Calculated properties

crystal & system & functional & remark & result \\
\hline
In-Ga-O in the amorphous phase (In:Ga at. ratio 1:1) & O atom (neighbours Ga at 1.87 Å (which has 4 O), Ga at 1.92 Å (5 O), Ga at 2.01 Å (5 O)), melt-quench model no. 7, without defects, 1 eV smearing, energy calibration from the experimental ZnO peak position & LAK with a full core hole on r2SCAN geometries & such values missed their lab check; a learned potential made the glass & O K-edge absorption threshold (taken at a cross-section of 0.25 Mb) 532.86 eV; centroid energy of the O K-edge absorption spectrum between 528 and 548 eV 538.62 eV; oxygen K-edge absorption peak energy (1st of 3 peaks) 534.8 eV; energy position of oxygen K-edge XANES peak 2 of 3 538.3 eV; O K-edge photoabsorption peak location (no. 3 of 3) 541.9 eV \\
amorphous phase of InGaZnO$_4$ (270 K/ps quench) & O atom (neighbours Ga at 1.87 Å (which has 4 O), Zn at 1.99 Å (5 O), Zn at 2.03 Å (4 O), In at 2.29 Å (5 O)), defect-free quenched model 8 in its rearranged, lower-energy state, convolved with a 1 eV broadening function, energy axis calibrated on the observed ZnO peak & LAK with a full core hole on r2SCAN geometries & such values missed their lab check; a learned potential made the glass & O K-edge absorption threshold (taken at a cross-section of 0.25 Mb) 532.10 eV; centroid energy of the O K-edge absorption spectrum between 528 and 548 eV 538.35 eV; oxygen K-edge absorption peak energy (1st of 3 peaks) 533.3 eV; energy position of oxygen K-edge XANES peak 2 of 3 537.7 eV; O K-edge photoabsorption peak location (no. 3 of 3) 544.2 eV \\
amorphous mixed oxide of indium, gallium and zinc in the atomic proportions 1:3:2 & O atom (neighbours Ga at 1.87 Å (which has 4 O), Zn at 2.13 Å (5 O), Ga at 2.19 Å (5 O), In at 2.26 Å (6 O); 2.6 Å from the defect) at an O vacancy (charge +2; the missing O was bonded to 1 In and 2 Ga; nearest metals In at 2.2 Å, Ga at 2.4 Å, Ga at 2.8 Å, Ga at 2.9 Å and Zn at 3.0 Å), broadened by 1 eV, energy scale aligned to the experimental peak of ZnO & r2SCAN with a full core hole & such values missed their lab check; a learned potential made the glass & O K-edge absorption threshold (taken at a cross-section of 0.25 Mb) 531.89 eV; centroid energy of the O K-edge absorption spectrum between 528 and 548 eV 538.75 eV; oxygen K-edge absorption peak energy (1st of 5 peaks) 533.3 eV; energy position of oxygen K-edge XANES peak 2 of 5 537.3 eV; O K-edge photoabsorption peak location (no. 3 of 5) 540.7 eV; energy of the 4th of 5 peaks in the oxygen K-edge X-ray absorption spectrum 543.0 eV \\
Ga-Zn-O in the amorphous phase (Ga:Zn at. ratio 2:1) & O atom (neighbours Ga at 1.81 Å (which has 4 O), Ga at 1.85 Å (4 O), Zn at 1.93 Å (4 O)), melt-quench model no. 1, without defects, 1 eV smearing, energy calibration from the experimental ZnO peak position & r2SCAN with half a core hole & such values missed their lab check; a learned potential made the glass & O K-edge absorption threshold (taken at a cross-section of 0.25 Mb) 533.29 eV; centroid energy of the O K-edge absorption spectrum between 528 and 548 eV 539.51 eV; oxygen K-edge absorption peak energy (1st of 2 peaks) 537.9 eV; energy position of oxygen K-edge XANES peak 2 of 2 545.7 eV \\